Crystal	Space group	Theory	Result
Sr2VO3(PO4)	Cm	r²SCAN	nearest neighbours (P–O) 1.52 Å; nearest neighbours (V–O) 1.67 Å; nearest neighbours (Sr–O) 2.45 Å
Pd2AgF11	Ibam	HSE	calculated band gap 1.0 eV
ThPdBeSi2	I-4m2	r²SCAN	states at Fermi level with spin-orbit coupling 0.22 per eV per atom
Al6YLa	R3m	r²SCAN	calculated band gap 0.0 eV
Mg3NiAg2In3	P-62m	r²SCAN	states at the Fermi level 0.35 per eV per atom
Al4Pt2Rh	R-3m	r²SCAN	elastic constant (C11) 309 GPa; elastic constant (C12) 118 GPa; elastic constant (C13) 111 GPa; elastic constant (C33) 302 GPa; elastic constant (C44) 94.5 GPa; elastic constant (C14) -1.2 GPa
Nb3MnMg4N8	R-3m	r²SCAN	electrons per atom (filled shells, Mn 3d) 5.2; band centre from the Fermi level (filled shells, Mn 3d) -3.57 eV; electrons per atom (filled shells, Nb 4d) 3.1; band centre from the Fermi level (filled shells, Nb 4d) -4.95 eV; electrons per atom (filled shells, N 2p) 4.5; band centre from the Fermi level (filled shells, N 2p) -4.44 eV
SnY6Si2Te3	C2/m	r²SCAN+rVV10	volume 28 Å³ per atom
NiCo4Zr	F-43m	r²SCAN	field gradient Vzz (Zr) 0.00 ×10²¹ V/m²; field gradient Vzz (Co) -4.21 ×10²¹ V/m²; field gradient's asymmetry (Co) 0.00; quadrupole coupling size (Co) 42.7 MHz; highest NQR line (Co) 9.15 MHz; field gradient Vzz (Ni) 0.00 ×10²¹ V/m²
FeCoSr2O6	Cmmm	r²SCAN+U	reflectance (450 nm) 38 %; reflectance (550 nm) 33 %; reflectance (633 nm) 38 %; reflectance (650 nm) 39 %
Y2C2S	C2/c	r²SCAN	elastic constant (C11) 160 GPa; elastic constant (C12) 72.9 GPa; elastic constant (C13) 55.7 GPa; elastic constant (C22) 163 GPa; elastic constant (C23) 43.4 GPa; elastic constant (C33) 201 GPa
Zn2AuY2	C2/m	r²SCAN	interband ε2 (3 eV) 6.4; interband ε2 (5 eV) 6.6
La2TaIr4Ge3	P-4m2	r²SCAN	mean Bader basin volume (La) 20.3 Å³; mean Bader basin volume (Ta) 15.0 Å³; mean Bader basin volume (Ir) 22.5 Å³; mean Bader basin volume (Ge) 15.1 Å³
Ca2AlTaO6	C2/m	r²SCAN shifted to the HSE06 gap	refractive index at 589 nm (along b) 2.00; refractive index at 589 nm (at 21° from a) 2.00; refractive index at 589 nm (at 14° from c) 2.02
IrNiF6	P-31c	r²SCAN+U shifted to the HSE06 gap	refractive index at 589 nm (across c) 1.89; refractive index at 589 nm (along c) 1.94
Ba2LaIrO6	P42/m	HSE	calculated least direct gap 1.60 eV